Calculated properties

crystal, system, theory, remark, standard Gibbs free energy change at 25 °C [kJ mol⁻¹]
"aqueous conversion of [Hf(C6H5O)(OH)(H2O)6]²⁺ (dodecahedral, singlet, ligand bound by 1 phenolic O) to [Hf(C6H5O)(OH)(H2O)4]²⁺ (octahedral, singlet, ligand bound by 1 phenolic O)", "balanced by liquid water; ligand, in any protonation state: phenolate", PBE0-D3(BJ)/SMD//B3LYP-D4 with no outer waters, not checked against measurements, -11.0
"aqueous conversion of [In(C3H7NO2)(OH)(H2O)4]²⁺ (octahedral, singlet, ligand bound by 1 carboxyl O, protonated at amine N) to [In(C3H7NO2)(OH)(H2O)5]²⁺ (pentagonal bipyramidal, singlet, ligand bound by 1 carboxyl O, protonated at amine N)", "balanced by liquid water; ligand, in any protonation state: L-alaninate", LC-ωPBE-D3(BJ)/SMD//B3LYP-D4 with no outer waters, not checked against measurements, 30.0
"aqueous conversion of [Ce(C2H4NO2)3(H2O)3] (tricapped trigonal prismatic, doublet, ligand bound by 3 amine N and 3 carboxyl O) to [Ce(C2H4NO2)3(H2O)] (capped trigonal prismatic, doublet, ligand bound by 3 amine N and 3 carboxyl O)", "balanced by liquid water; ligand, in any protonation state: glycinate", PBE0-D3(BJ)/SMD//B3LYP-D4 with no outer waters, not checked against measurements, -4.4
"aqueous conversion of [Ca(C6H5O2)(H2O)5]⁺ (pentagonal bipyramidal, singlet, ligand bound by 1 phenolic O and 1 phenolic OH, protonated at coordinated phenolic O) to [Ca(C6H5O2)(H2O)6]⁺ (dodecahedral, singlet, ligand bound by 1 phenolic O and 1 phenolic OH, protonated at coordinated phenolic O)", "balanced by liquid water; ligand, in any protonation state: catecholate", LC-ωPBE-D3(BJ)/SMD//B3LYP-D4 with no outer waters, not checked against measurements, 9.4
"aqueous conversion of [Ta(C6H10NO4)(OH)2(H2O)] (distorted pentagonal bipyramidal, singlet, ligand bound by 2 alcohol O, 1 amine N and 1 carboxyl O) to [Ta(C6H10NO4)(OH)2] (octahedral, singlet, ligand bound by 2 alcohol O, 1 amine N and 1 carboxyl O)", "balanced by liquid water; ligand, in any protonation state: bicinate", PBE0-D3(BJ)/SMD//B3LYP-D4 with no outer waters, not checked against measurements, -22.0
"aqueous conversion of [TeF2(OH)3]⁻ (distorted square pyramidal, singlet) to [TeOF2(OH)]⁻ (seesaw, singlet)", reaction balanced with liquid water, LC-ωPBE-D3(BJ)/SMD//B3LYP-D4 with no outer waters, not checked against measurements, -21.9
"aqueous conversion of [Hf(C4H6NO4)(OH)3(H2O)2] (distorted octahedral, singlet, ligand bound by 1 carboxyl O, protonated at amine N) to [Hf(C4H5NO4)(OH)2(H2O)] (octahedral, singlet, ligand bound by 1 amine N and 2 carboxyl O)", "balanced by liquid water; ligand, in any protonation state: L-aspartate", r2SCAN-D4/SMD//B3LYP-D4 with no outer waters, not checked against measurements, 4.9
"aqueous conversion of [Hf(C7H4O3)(H2O)6]²⁺ (square antiprismatic, singlet, ligand bound by 1 carboxyl O and 1 phenolic O) to [Hf(C7H5O3)(OH)(H2O)5]²⁺ (dodecahedral, singlet, ligand bound by 2 carboxyl O, protonated at phenolic O)", "balanced by liquid water; ligand, in any protonation state: salicylate", ωB97M-V/SMD//B3LYP-D4 with no outer waters, not checked against measurements, 0.1
"aqueous conversion of [Ag(C10H12N2O8)(H2O)]³⁻ (roughly trigonal bipyramidal, singlet, ligand bound by 2 amine N and 2 carboxyl O) to [Ag(C10H12N2O8)]³⁻ (trigonal bipyramidal, singlet, ligand bound by 2 amine N and 3 carboxyl O)", "balanced by liquid water; ligand, in any protonation state: ethylenediaminetetraacetate", PBE0-D3(BJ)/SMD//B3LYP-D4 with no outer waters, not checked against measurements, -0.9
"aqueous conversion of [RuO2(C2H3O2)(OH)(H2O)] (trigonal bipyramidal, triplet, ligand bound by 1 carboxyl O) to [RuO2(C2H3O2)(OH)(H2O)2] (octahedral, singlet, ligand bound by 1 carboxyl O)", "balanced by liquid water; ligand, in any protonation state: acetate", ωB97M-V/SMD//B3LYP-D4 with 12 explicit outer waters and a learned potential's vibrations, not checked against measurements; unsure by about 10 kJ/mol, 27.0
"aqueous conversion of [RuO2(C3H3O4)(OH)(H2O)] (trigonal bipyramidal, triplet, ligand bound by 1 carboxyl O, protonated at carboxyl O) to [RuO2(C3H3O4)(OH)(H2O)] (trigonal bipyramidal, singlet, ligand bound by 1 carboxyl O, protonated at carboxyl O)", "ligand, in any protonation state: malonate", ωB97M-V/SMD//B3LYP-D4 with 12 explicit outer waters and a learned potential's vibrations, not checked against measurements; unsure by about 10 kJ/mol, 4.0
"aqueous conversion of [Co(C7H4O3)(H2O)4] (octahedral, quartet, ligand bound by 1 carboxyl O and 1 phenolic O) to [Co(C7H4O3)(H2O)3] (trigonal bipyramidal, quartet, ligand bound by 1 carboxyl O and 1 phenolic O)", "balanced by liquid water; ligand, in any protonation state: salicylate", PBE0-D3(BJ)/SMD//B3LYP-D4 with no outer waters, not checked against measurements, 3.3